First-principles data

crystal & system & theory & remark & segregation energy relative to the equivalent site in bulk RuAl (negative if bound), most stable site [eV] \\
\hline
Mo_Ru substitution at the Σ3 (111)[1$\bar{1}$0] STGB in CsCl-type RuAl & areal solute density 1.62 atoms/nm² & r²SCAN & not checked against measurements & -0.77 \\